[RPBE//r2SCAN+rVV10] F-covered monoclinic HfO2(-111), 18.3 F atoms/nm², reaction Hf(C2H5)2* + F* + Zn(C2H5)2(g) → Hf(C2H5)3* + ZnF(C2H5)(g) at a top Hf atom (originally bonded to 6 F; already out on the surface, 6.3 Å from its lattice site), 1.31 nm² supercell with the surface rebuilt (remark: not checked against measurements; the surface has many rebuilt forms, and lower ones may exist; the surface is metastable, as it has a lower form): reaction energy of ligand uptake = 1.51 eV
[PBEsol ΔSCF on r2SCAN+rVV10 geometries] clean β-Ga2O3(010) surface, C atom (bonded to 2 O and C, and to O of the surface) of intact adsorbed acetic acid, coverage 0.73 × 10¹⁴ cm⁻² (remark: not checked against measurements; the surface is metastable, as it has a lower form; at best metastable, as a reacted form is lower; a bond of the surface opens): ΔEB(C 1s) relative to C coordinated by 2 O and one C in AcOH gas = -0.51 eV
[r2SCAN+rVV10] hydrogenated amorphous silicon, with 10% H (modelled as H12Si108), reaction Si-Si + H2S → Si-SH + H-Si of one molecule with one Si-Si bond, mean over 3 typical bonds (remark: barely checked against measurements; a learned potential made the glass; some cells of the glass have a lower form; probably about 0.2 eV too low, to judge by coupled cluster on molecules; many such bonds gave no path; at some sites the attacked bond doesn't fully break): transition state energy ETS (referenced to the free gas and pristine glass) = 2.04 eV
[ωB97M-V/SMD//B3LYP-D4] the aqueous oxidation of the Ge-Ge bond of GeH3-GeH3 (a cluster model of germanium) by H2O2 with HCl, 3 further explicit waters, etchant at 1 mol/L, its parts already together, one-step oxidation (remark: this method missed its lab check; probably too high, as this functional overestimates saddles with a long O-O bond): electronic energy of the transition state relative to the separated reactants (2 Ge-O bonds form, Ge-Ge breaks, O-O breaks and H transfer) = 109.5 kJ/mol